polar o-phase (Pca21) Hf0.5Zr0.5O2 (111) film with 3 layers of metal ions and vacuum on both sides, P ∥ c, alternating Hf/Zr planes, 4 H2O(ads) per face and 1 H⁺ moved (P+ face → P− face) per 45 Å²; r²SCAN+rVV10 (remark: not checked against measurements); cation interlayer distance d_1,2, counted from the positive polar face: 2.952 Å; cation interlayer distance d_2,3, counted from the positive polar face: 2.939 Å
polar o-phase (Pca21) HfO2 (110) film with 8 layers of metal ions and vacuum on both sides, polar axis along c, 1 HCl adsorbed on each surface per 36 Å² cell; r²SCAN+rVV10 (remark: not checked against measurements); separation of cation layers 1 and 2 (layer 1 outermost, mean of the two faces): 1.445 Å; separation of cation layers 2 and 3 (layer 1 outermost, mean of the two faces): 2.117 Å; separation of cation layers 3 and 4 (layer 1 outermost, mean of the two faces): 1.539 Å; separation of cation layers 4 and 5 (layer 1 outermost, mean of the two faces): 2.071 Å
isolated slab with 6 metal-atom layers built from bulk P42/nmc ZrO2 in the (001) orientation, indexing cell: 3.6 × 3.6 × 5.2 Å, adsorbates: none; r²SCAN+rVV10 (remark: not checked against measurements); separation of cation layers 1 and 2 (layer 1 outermost, mean of the two faces): 2.646 Å; separation of cation layers 2 and 3 (layer 1 outermost, mean of the two faces): 2.626 Å; separation of cation layers 3 and 4 (layer 1 outermost, mean of the two faces): 2.617 Å
a free-standing (112) film of 6 cation layers cut from anatase (I41/amd) TiO2, with 1 × (O replaced by 2 F) on each face per 29 Å² cell; r²SCAN+rVV10 (remark: not checked against measurements); separation of cation layers 1 and 2 (layer 1 outermost, mean of the two faces): 2.321 Å; separation of cation layers 2 and 3 (layer 1 outermost, mean of the two faces): 2.330 Å; separation of cation layers 3 and 4 (layer 1 outermost, mean of the two faces): 2.327 Å